Computed values

Pd$_{4}$Mg$_{3}$Al in P4/mmm (P4/mmm-ordered, unlike-pair fraction 33%) was studied in mBEEF (remark: doubtful), where its configurational energy (Im$\bar{3}$m ordering taken as zero) equals -8.850 meV atom⁻¹.